When the reaction Rh(EtCp)(chd)* → Rh(chd)* + (EtCp)* on Rh(111) precovered with 7.6 O per nm² (1.57 nm² cell, chd: 1,3-cyclohexadiene) is calculated with optB88-vdW//rev-vdW-DF2 (remark: the same calculation in rev-vdW-DF2 missed its lab check on clean surfaces' barriers; the layer rearranges into a lower form than its reference; includes a transfer of charge that depends on the cell, and is probably overstated; the layer has a lower arrangement that the search missed; counts from the reactant's rearranged layer; the top may be too high, as its layer is in a higher form than the reactant's; the search may have missed a lower arrangement of the layer; DFT didn't follow the whole path), the barrier height from the adsorbed reactant to the transition state is 1.18 eV.

When the reaction Si2Cl6* → SiCl2SiCl3* + Cl* on Ni/Si-terminated NiSi(111) precovered with 1.9 (EtCp) per nm² (1.54 nm² cell) is calculated with r²SCAN+rVV10//rev-vdW-DF2 (remark: the same calculation in rev-vdW-DF2 missed its lab check on clean surfaces' barriers; the barrier may be too low, as DFT didn't follow the whole path), the barrier height from the adsorbed reactant to the transition state is 0.80 eV and the transition-state energy referenced to the vapor-phase reactant is 0.18 eV.

When the reaction CCHCHCHCO* → CHCHCHC* + CO* on Ir(100) is calculated with rev-vdW-DF2 (remark: this method missed its lab check), the barrier height from the adsorbed reactant to the transition state is 0.25 eV.

When H₂O* → OH* + H* on Mo(321) already carrying 3.0 × 10¹⁴ (CH₃)₃CN/cm² (lateral cell area: 1.67 nm²) is calculated with r²SCAN+rVV10//rev-vdW-DF2 (remark: the same calculation in rev-vdW-DF2 missed its lab check on clean surfaces' barriers; the layer rearranges into a lower form than its reference; the layer has a lower arrangement that the search missed; counts from the reactant's rearranged layer; the top may be too high, as its layer is in a higher form than the reactant's; the search may have missed a lower arrangement of the layer), the barrier height from the adsorbed reactant to the transition state is 0.35 eV.

We ran r²SCAN+rVV10//rev-vdW-DF2 on the Mo₃Si(110) surface reaction MoO₂Cl₂* → MoOCl₂* + O* (Si-terminated slab, 8.9 at./nm² of preadsorbed Si) (lateral cell area: 1.35 nm²) (remark: the same calculation in rev-vdW-DF2 missed its lab check on clean surfaces' barriers; an adsorbed state may be short-lived) and found that its barrier height from the adsorbed reactant to the transition state is 0.54 eV.

When the reaction Al(Me-amd)Cl* → AlCl* + Me-amd* on Al-terminated NiAl(100) (Me-amd: N,N'-dimethylacetamidinate) is calculated with r²SCAN+rVV10//rev-vdW-DF2 (remark: the same calculation in rev-vdW-DF2 missed its lab check), the barrier height from the adsorbed reactant to the transition state is 0.76 eV.

We ran r²SCAN+rVV10//rev-vdW-DF2 on the reaction HfCp2(NH)Cl* → HfCp2(NH)* + Cl* on Hf/N-terminated HfN(100) (remark: the same calculation in rev-vdW-DF2 missed its lab check) and found that its barrier height from the adsorbed reactant to the transition state is 0.13 eV.

When the reaction AlH(CH3)2* → AlH(CH3)* + CH3* on Al-terminated θ-CuAl2(001) precovered with 2.2 dmap per nm² (1.83 nm² cell, dmap: 1-dimethylamino-2-propoxide) is calculated with optB88-vdW//rev-vdW-DF2 (remark: the same calculation in rev-vdW-DF2 missed its lab check on clean surfaces' barriers; the layer rearranges into a higher form than its reference, and a lower one may exist; the surface itself rearranges), the barrier height from the adsorbed reactant to the transition state is 0.91 eV.

When the reaction Rh(C2H4)2* → Rh(C2H4)* + C2H4* on Al/Rh-terminated RhAl(110) precovered with 4.0 Al(CH3) per nm² (1.01 nm² cell) is calculated with optB88-vdW//rev-vdW-DF2 (remark: the same calculation in rev-vdW-DF2 missed its lab check on clean surfaces' barriers; an adsorbed state may be short-lived), the barrier height from the adsorbed reactant to the transition state is 0.59 eV.

We ran RPBE//rev-vdW-DF2 on the reaction Ru(CH2CHCHCH2)(PhEt)* → Ru(CH2CHCHCH)(PhEt)* + H* on Ru(10-15) precovered with 5.9 NH per nm² (1.69 nm² cell, PhEt: ethylbenzene) (remark: the layer rearranges into a higher form than its reference, and a lower one may exist; the search may have missed a lower arrangement of the layer; the reactant is unbound in this method, so this means little) and found that its barrier height from the adsorbed reactant to the transition state is 0.82 eV.

We ran optB88-vdW//rev-vdW-DF2 on the reaction Co(cyclo[C(CHCH3)CHCHCHCH])* → Co* + cyclo[C(CHCH3)CHCHCHCH]* on Co/Si-terminated CoSi2(110) (remark: the same calculation in rev-vdW-DF2 missed its lab check; the surface itself rearranges) and found that its barrier height from the adsorbed reactant to the transition state is 0.66 eV.

We ran r²SCAN+rVV10//rev-vdW-DF2 on the reaction Sc(Me-amd)Cp2* → Sc(Me-amd)(Cp)* + (Cp)* on Al/Sc-terminated Al3Sc(111) precovered with 2.0 (Cp) per nm² (2.03 nm² cell, Me-amd: N,N'-dimethylacetamidinate) (remark: the same calculation in rev-vdW-DF2 missed its lab check on clean surfaces' barriers; the path may rise further; only an estimate, as no saddle converged) and found that its barrier height from the adsorbed reactant to the transition state is 0.75 eV.

When adsorbed CH₂C(C)O → adsorbed CH₂CC + adsorbed O on η2-CuAl(001) with Al/Cu termination, lattice axes labelled so that b < c < a is calculated with rev-vdW-DF2 (remark: this method missed its lab check; the surface itself rearranges), the barrier height from the adsorbed reactant to the transition state is 1.23 eV.

When the dissociation of adsorbed SiH₂Cl₂ into adsorbed SiHCl₂ and adsorbed H on the Si-terminated (011) surface of PtSi (b < a < c setting) precovered with 6.3 Cl per nm² (lateral cell area: 1.58 nm²) is calculated with rev-vdW-DF2 (remark: this method missed its lab check on clean surfaces' barriers; the surface itself rearranges), the barrier height from the adsorbed reactant to the transition state is 0.95 eV, the reverse Ea relative to isolated adsorbed products is 0.85 eV and the transition-state energy referenced to the vapor-phase reactant is 0.67 eV.